Compound & Space group & Case & Method & Remark & Surface energy [J/m²] \\
\hline
Mg2Rb3Br7 (100) & I4/mmm, #139 & - & r2SCAN+rVV10 & - & 0.3 \\
SnMgAsP (021) & Cc, #9 & - & r2SCAN & may be polar & 0.8 \\
WIn3Bi12O28 (101) & P1, #1 & - & r2SCAN & - & 0.6 \\
GaTi4N2 (0001) & P63/mmc, #194 & - & r2SCAN & - & 2.4 \\
Na8Tl7Ni8SbF48 & P3 & (0001) surface & r2SCAN & - & 0.3 \\
Hf2Co2Zn & Immm & (013) surface & r2SCAN & - & 2.2 \\
Ga8ZnNi6 (21-31) & R-3, #148 & without spin polarization & r2SCAN & - & 1.6 \\
PtK2As2 (100) & Cmcm, #63 & - & r2SCAN & perhaps lowered by a distortion & 0.3 \\
SnZnCs2Te4 (100) & I-42m, #121 & - & r2SCAN & - & 0.2 \\
In2CdGeN4 (210) & Pmn21, #31 & - & r2SCAN & - & 1.5 \\
AlZn2Zr2 (111) & Cmmm, #65 & - & r2SCAN & - & 1.7 \\
InAu2Ca (211) & Fm-3m, #225 & - & r2SCAN+rVV10 & - & 1.0 \\